First-principles data

Formula	Space group	System	Theory	50% quantile of the κL-weighted phonon frequency distribution for a 100 nm grain size [1/cm]	90% quantile of the κL-weighted phonon frequency distribution for a 100 nm grain size [1/cm]
MgFeGe2O6	C2/c	at 300 K	r2SCAN+U	93	240
LaGeBO5	P31	at 600 K	r2SCAN meta-GGA	66	633
Cr2O(PO4)	C2/c	at 600 K	r2SCAN+U	125	347
Sr2Mn3O8	C2/m	at 300 K	r2SCAN+U	92	258
Ag2MnSnTe4	I-42m	at 300 K	r2SCAN+rVV10	30	76
Ba3OTe2	Pnma	at 300 K	r2SCAN+rVV10	40	111
Sr10MgRu4O20	I4/m	at 600 K	r2SCAN meta-GGA	67	374
NiPt(BO3)2	R-3	at 600 K	r2SCAN+U	112	263
rubidium uranate (Rb2UO4)	I4/mmm	at 600 K	r2SCAN meta-GGA	75	527
chromium antimonate (CrSbO4)	Cmmm	at 600 K	r2SCAN+U	150	335
LiMnFeO4	Imma	at 600 K	r2SCAN+U	102	269
KPr(SO4)2	P-1	at 600 K	r2SCAN meta-GGA	53	247
NaLi2Sb	Fm-3m	at 300 K	r2SCAN meta-GGA	76	118
InSiO3	P-31m	at 300 K	r2SCAN meta-GGA	86	372
K4MgBr6	R-3c	at 300 K	r2SCAN+rVV10	31	85
Mg4Te3S	Pmm2	at 300 K	r2SCAN+rVV10	49	103
BaCaMgBi2	Cmc21	at 300 K	r2SCAN+rVV10	44	86
MnSc2Se4	C2/m	at 300 K	r2SCAN meta-GGA	70	203
EuMg2Sb2	P-3m1	at 300 K	r2SCAN+rVV10	62	99
CrSnIrO6	P42nm	at 300 K	r2SCAN+U	108	223
CuIrF6	P-1	at 300 K	r2SCAN meta-GGA	66	195
scandium(III) selenide (Sc2Se3)	Immm	at 600 K	r2SCAN meta-GGA	80	169
Ba2Co(BO3)2	C2/m	at 600 K	r2SCAN+U	68	273
Ca2(C2O4)Cl2·2H2O	C2/m	at 300 K	r2SCAN meta-GGA	78	170
Bi2MnRuO8	Cmmm	at 600 K	r2SCAN+U	81	235
Sc2AlMoO6	R3	at 600 K	r2SCAN+U	108	249
lithium calcium germanate (Li2CaGeO4)	I-42m	at 300 K	r2SCAN meta-GGA	116	331
Y2ScN3	P-3m1	at 300 K	r2SCAN meta-GGA	154	360
CaTi2O5	Pmmn	at 600 K	r2SCAN meta-GGA	123	675
zinc orthoarsenate (Zn3(AsO4)2)	P21/c	at 300 K	r2SCAN meta-GGA	56	223
WMoSeS3	P3m1	at 300 K	r2SCAN+rVV10	110	162
Rb3Sc3ThTe8	R-3m	at 300 K	r2SCAN+rVV10	43	137